Computed values

KTl2RuBr8 (P2/m) by r²SCAN+rVV10 → resistivity times mean free path along worst axis 66.7 ×10⁻¹⁶ Ω m²